AlPSe4 (I-4, tetragonal) by r2SCAN → energy of formation -0.48 eV per atom
Cd4SSe2Te (Amm2, orthorhombic) by MS0 → calculated band gap 0.54 eV
Ga7NSb6 (R3m, rhombohedral) by r2SCAN+SOC → density of states within about 0.4 eV of the Fermi level 0.110 states/eV per atom
CaScTiPt2 (I-4m2, tetragonal) by r2SCAN → resistivity from phonons at 300 K (in the basal plane) 47.99 μΩ cm, resistivity from phonons at 300 K (along c) 47.40 μΩ cm, electron-phonon coupling constant λ 0.362, electrons' mean free path at 300 K 4.058 nm